Calculated properties

* hexagonal PuGaSn intermetallic (P6/mmm), 1 + 1 superlattice: vdW-DF-cx net spin moment 1.9 μB per atom
* orthorhombic Y2Ni2Au intermetallic (Cmmm): r2SCAN calculated energy gap 0.0 eV